1. surface reaction MoI4_ads → MoI3_ads + I_ads on Mo(110) with 7.1 × 10¹⁴ cm⁻² of preadsorbed CH3, 1.12 nm² cell: harmonic transition-state theory on RPBE//rev-vdW-DF2 (remark: the layer rearranges into a higher form than its reference, and a lower one may exist; may be too fast, as any rise to the separated fragments isn't counted) decadic logarithm of the reactive sticking coefficient at 300 °C in the absence of blocking by the layer -30.3